Task: estimate the r2SCAN meta-GGA result for FeNi2Rh (space group I4/mmm).
Answer: formation enthalpy -0.12 eV per atom

Q: What does r2SCAN+U+rVV10 give for Bi<sub>2</sub>FeO(SeO<sub>3</sub>)<sub>2</sub>Cl<sub>3</sub> (space group No. 11)?
A: The formation enthalpy is -1.24 eV per atom.

Task: estimate the r2SCAN meta-GGA result for HfZr4N (space group C2/c).
Answer: formation enthalpy -0.67 eV per atom

Task: estimate the r2SCAN meta-GGA result for Li<sub>5</sub>Pd<sub>6</sub>Sn (space group No. 65).
Answer: formation enthalpy -0.50 eV per atom

Q: What does r2SCAN+U+rVV10 give for CsCo4Cl8 (space group P3)?
A: The formation enthalpy is -1.09 eV per atom.

Task: estimate the r2SCAN meta-GGA result for Ni2InSe2S (space group Cc).
Answer: formation enthalpy -0.45 eV per atom

Q: What does r2SCAN+rVV10 give for C4H8Cl4O2Te (space group Cmcm)?
A: The formation enthalpy is -0.47 eV per atom.

Q: What does r2SCAN meta-GGA give for Y<sub>4</sub>PdSe<sub>3</sub> (space group No. 65)?
A: The formation enthalpy is -1.73 eV per atom.

Task: estimate the r2SCAN meta-GGA result for Zr<sub>2</sub>TiBi (space group No. 123).
Answer: formation enthalpy -0.26 eV per atom

Task: estimate the r2SCAN meta-GGA result for AgUNbO<sub>6</sub> (space group No. 163).
Answer: formation enthalpy -2.55 eV per atom

Task: estimate the r2SCAN meta-GGA result for CaAgF4 (space group I41/a).
Answer: formation enthalpy -2.71 eV per atom

Task: estimate the r2SCAN meta-GGA result for Mg<sub>2</sub>Ag<sub>3</sub>In (space group No. 164).
Answer: formation enthalpy -0.18 eV per atom

Task: estimate the r2SCAN meta-GGA result for Ni<sub>3</sub>Zn<sub>2</sub>Ge (space group No. 65).
Answer: formation enthalpy -0.23 eV per atom

Task: estimate the r2SCAN meta-GGA result for MnSn2 (space group Fddd).
Answer: formation enthalpy 0.02 eV per atom
Experiment gives MnSn2 (tetragonal, I4/mcm) a formation enthalpy of -27.4 kJ/mol (298 K).

Task: estimate the r2SCAN meta-GGA result for La<sub>2</sub>MnZnN (space group No. 123).
Answer: formation enthalpy -0.75 eV per atom

Q: What does r2SCAN meta-GGA give for BaCa<sub>2</sub>LaIn<sub>4</sub> (space group No. 166)?
A: The formation enthalpy is -0.57 eV per atom.

Q: What does r2SCAN+rVV10 give for WMoTeSeS<sub>2</sub> (space group No. 156)?
A: The formation enthalpy is -0.63 eV per atom.

Q: What does r2SCAN+rVV10 give for Li2Pb3Cl8 (space group C2/m)?
A: The formation enthalpy is -1.58 eV per atom.

Task: estimate the r2SCAN+rVV10 result for CsIn<sub>3</sub>Br<sub>8</sub> (space group No. 164).
Answer: formation enthalpy -1.06 eV per atom

Task: estimate the r2SCAN meta-GGA result for TaMo<sub>5</sub> (space group No. 65).
Answer: formation enthalpy -0.09 eV per atom

Q: What does r2SCAN meta-GGA give for Ba<sub>2</sub>GaNbO<sub>6</sub> (space group No. 166)?
A: The formation enthalpy is -2.90 eV per atom.

Task: estimate the r2SCAN meta-GGA result for Sr<sub>3</sub>Ag<sub>3</sub>Ga<sub>8</sub> (space group No. 71).
Answer: formation enthalpy -0.41 eV per atom

Q: What does r2SCAN meta-GGA give for filled skutterudite NdRu₄Sb₁₂?
A: The formation enthalpy is -0.37 eV per atom.

Q: What does r2SCAN+rVV10 give for C<sub>10</sub>H<sub>4</sub>F<sub>4</sub>O<sub>2</sub> (space group No. 2)?
A: The formation enthalpy is -0.27 eV per atom.